Simulation summary

NaLi2GaP2 (Pmc21) by DFT-HSE06 => computed least direct gap 1.45 eV
PCl₃ (Pnma, no. 62) by r2SCAN+D4 => volume 28.5 Å³/atom
BaPdP₂ (Cmcm, no. 63) by DFT-r2SCAN => density 4.45 g/cm³, energy above competing phases 247 meV/atom, cohesive energy 3.95 eV/atom, states at Fermi level 0.49 per eV per atom
CaSiB2O6 (I-42d) by DFT-PBE => density 2.79 g/cm³, energy above competing phases 102 meV/atom, cohesive energy 6.41 eV/atom
simple cubic As by DFT-r2SCAN => energy of formation 0.16 eV/atom; vs expt.: As (yellow): formation enthalpy = 14.6 kJ/mol (relative to gray arsenic)
Cs₄Na₂Tl₂Pb₇ (P1, no. 1) by DFT-r2SCAN => volume 45.4 Å³/atom
BaO (P6₃/mmc, no. 194) by DFT-PBE => computed band gap 2.45 eV; vs expt.: BaO (Fm-3m): band gap = 4.2 eV (single crystal)
ZrCoAl (Cmcm, no. 63) by DFT-r2SCAN => shear modulus 69.4 GPa, Young's modulus 175 GPa
LaScS₃ (Pnma, no. 62) by DFT-HSE06 => computed least direct gap 2.78 eV
monoclinic AlNbO₄ by r2SCAN+rVV10 => computed least direct gap 4.27 eV
In₂TiBr₆ (I4/m, no. 87) by DFT-r2SCAN => electronic permittivity by r2SCAN 6.18
Fe₅(OH)₂F₈ (Cm, no. 8) by r2SCAN+U (remark: the magnetic order is undecided) => largest atomic moment 3.50 μB, magnetisation 0.00 T, lead of parallel spins over the best other order -11 meV per magnetic atom